First-principles data

undoped tetragonal Hf$_{0.5}$Zr$_{0.5}$O$_{2}$ (P42/nmc) with charge-uncompensated vacancies on 3.12% of O sites, polar-phase (001) in-plane lattice, ε$_{∥}$ = 0%, this phase in its lowest-energy epitaxial orientation, single quasirandom Hf$_{16}$Zr$_{16}$O$_{62}$ supercell by DFT (PBEsol) (remark: the same calculation in r2SCAN+rVV10 missed its lab check) => mean static dielectric constant at fixed strain 74.8, static κ normal to the film at fixed strain, in-plane fourfold axis 105.0, smallest principal value of ε$_{r}$^S (static) 19.0, intermediate principal component of the static permittivity tensor (clamped) 99.3, largest principal static dielectric constant at fixed strain 106.0
tetragonal (P42/nmc) ZrO$_{2}$ co-doped with 6.25 at.% Al and 6.25 at.% Ta (cation basis), polar-phase (001) in-plane lattice, ε$_{∥}$ = +2%, this phase in its lowest-energy epitaxial orientation, single quasirandom Zr$_{28}$Al$_{2}$Ta$_{2}$O$_{64}$ supercell by DFT-LDA (remark: the same calculation in r2SCAN+rVV10 missed its lab check; the tetragonal cell is distorted, and is tetragonal only on average) => mean static dielectric constant at fixed strain 29.5, static κ normal to the film at fixed strain, in-plane fourfold axis 33.6, smallest principal value of ε$_{r}$^S (static) 18.8, intermediate principal component of the static permittivity tensor (clamped) 33.6, largest principal static dielectric constant at fixed strain 36.0
Gd- and Ta-codoped o-HfO$_{2}$ (Pca2₁), Gd at 3.12% and Ta at 3.12% of the cation sublattice, zero stress, one Hf$_{30}$GdTaO$_{64}$ special quasirandom structure (SQS) by DFT-LDA => mean static dielectric constant at fixed strain 21.5, clamped static relative permittivity along a (long axis) 19.3, strain-clamped static dielectric constant ε$_{bb}$ 23.9, ε$_{33}$^S (static, polar axis c) 21.3
tetragonal (P42/nmc) Hf0.5Zr0.5O2 with Sn on 6.25% of the cation sites and uncompensated vacancies on 1.56% of the O sites, stress-free, one quasi-random Hf15Zr15Sn2O63 cell by r2SCAN meta-GGA (remark: the same calculation in r2SCAN+rVV10 missed its lab check; the tetragonal cell is distorted, and is tetragonal only on average) => mean static dielectric constant at fixed strain 54.1, smallest principal value of ε$_{r}$^S (static) 18.8, intermediate principal component of the static permittivity tensor (clamped) 57.7, largest principal static dielectric constant at fixed strain 85.8
TiO$_{2}$:Al,F (rutile, 1 Al_Ti + 1 F_O in 8 f.u.), lowest-energy ordering found, (110) film commensurate with its RuO$_{2}$ substrate, monoclinic Cm, ideal rutile axes chosen so that a ≤ b, single domain, mechanically clamped response at 0 K by DFT (PBEsol) (remark: the same calculation in r2SCAN+rVV10 missed its lab check; the cell is polar, so this may be a frozen ferroelectric's response; undoped rutile TiO2 comes out much too soft) => average static dielectric constant 112, static out-of-plane permittivity 151, static dielectric constant along a 109, static dielectric tensor component ε$_{bb}$ 109, c-axis static κ 117
tetragonal P42/nmc Hf$_{0.5}$Zr$_{0.5}$O$_{2}$, polar-phase (111) in-plane lattice, ε$_{∥}$ = -2%, this phase in its lowest-energy epitaxial orientation, single quasirandom Hf$_{16}$Zr$_{16}$O$_{64}$ supercell by r²SCAN+rVV10 (remark: this method missed its lab check; the tetragonal cell is distorted, and is tetragonal only on average) => mean static dielectric constant at fixed strain 23.1, static κ normal to the film at fixed strain, fourfold axis about 55° off the film normal 19.4, smallest principal value of ε$_{r}$^S (static) 16.3, intermediate principal component of the static permittivity tensor (clamped) 22.5, largest principal static dielectric constant at fixed strain 30.4
polar o-HfO$_{2}$ with 6.25% of the cations replaced by Gd and 1.56% of the O sites left vacant as compensation, (111) film, biaxial strain ε = -2%, one quasi-random cation arrangement in a Hf$_{30}$Gd$_{2}$O$_{63}$ cell by DFT-LDA (remark: not checked against measurements) => mean static dielectric constant at fixed strain 20.6, static relative permittivity ε$_{r}$ along the film normal at constant strain 21.5, orientationally averaged ε$_{∞}$ 5.12, clamped static relative permittivity along a (long axis) 18.2, strain-clamped static dielectric constant ε$_{bb}$ 22.0, ε$_{33}$^S (static, polar axis c) 21.7
cell of 16 MgO formula units in the NaCl structure with 8 Sr substituting for Mg, one stress-free quasi-random supercell, space group: P1, pseudocubic axes: a ≤ b ≤ c, single domain, temperature: 0 K, strain: fixed by DFT (PBEsol) (remark: the same calculation in r2SCAN+rVV10 missed its lab check; r2SCAN+rVV10 misses the rise in permittivity seen in real (Be,Mg)O films) => average static dielectric constant 14.8, static dielectric constant along a 14.3, static dielectric tensor component ε$_{bb}$ 15.9, c-axis static κ 14.2
Ce-doped monoclinic Hf$_{0.5}$Zr$_{0.5}$O$_{2}$ (P21/c) with 12.5% of cation sites substituted, zero stress, one Hf$_{14}$Zr$_{14}$Ce$_{4}$O$_{64}$ special quasirandom structure (SQS) by DFT (PBEsol) => mean static dielectric constant at fixed strain 21.2, smallest principal value of ε$_{r}$^S (static) 18.0, intermediate principal component of the static permittivity tensor (clamped) 21.6, largest principal static dielectric constant at fixed strain 23.9
P21/c HfO$_{2}$ with 12.5% of the cations replaced by Bi, charge-balanced by O vacancies at 3.12% site concentration, zero stress, one Hf$_{28}$Bi$_{4}$O$_{62}$ special quasirandom structure (SQS) by r²SCAN+rVV10 => mean static dielectric constant at fixed strain 19.9, smallest principal value of ε$_{r}$^S (static) 16.3, intermediate principal component of the static permittivity tensor (clamped) 20.0, largest principal static dielectric constant at fixed strain 23.3
orthorhombic Pca2₁ HfO$_{2}$ with Ce on 6.25% of cation sites, the dopants ordered in consecutive neighbouring cation planes perpendicular to the polar phase's b axis, variable-cell relaxation to zero stress, Hf$_{30}$Ce$_{2}$O$_{64}$ supercell by r2SCAN meta-GGA => mean static dielectric constant at fixed strain 22.9, clamped static relative permittivity along a (long axis) 20.2, strain-clamped static dielectric constant ε$_{bb}$ 24.8, ε$_{33}$^S (static, polar axis c) 23.8
(100)-oriented TiO$_{2}$/ZrO$_{2}$ superlattice in the rutile structure, 3 and 3 cation planes in turn, stress-free, space group P2, the ideal rutile cell's axes, single domain at 0 K and fixed strain by r²SCAN+rVV10 with PBEsol's Born charges and ε∞ (remark: this method missed its lab check; the cell is polar, so this may be a frozen ferroelectric's response; undoped rutile TiO2 comes out much too soft) => average static dielectric constant 43.2, out-of-plane static relative permittivity 44.4, static dielectric constant along a 44.4, static dielectric tensor component ε$_{bb}$ 49.7, c-axis static κ 35.5